Computed values

InGeI3 [Cmcm], (110) surface, 16.5 Å film by vdW-DF3-opt1 (remark: doubtful: the cells may differ in a second way, such as a distortion that only some of them made, so their differences needn't come from the stated change) → theoretical minimum direct band gap 1.809 eV
trigonal Cl6Li2Te [P-31m, No. 162] by rVV10 → theoretical minimum direct band gap 2.543 eV
KAsF6 [C2/m] by DFT-HSE06 → theoretical minimum direct band gap 8.360 eV
tetragonal Al2CaSe4 [I422, No. 97], (100)-oriented surface, film thickness 7.4 Å by evGW0@r2SCAN → theoretical minimum direct band gap 5.351 eV
HfTi2SiO8 [Imm2], (010) surface, 9.7 Å film by TM → theoretical minimum direct band gap 1.290 eV
monoclinic Cd5S2SeTe2 [Cm, No. 8] by DFT-HSE06 → theoretical minimum direct band gap 1.305 eV
tetragonal Ga2MgN4Si [I-42m, No. 121] by DFT (LDA) → theoretical minimum direct band gap 3.079 eV
orthorhombic Cu2GeTe4Tl2 [Fmm2, No. 42], (110)-oriented surface, film thickness 12.4 Å by DFT-HSE06 → theoretical minimum direct band gap 1.341 eV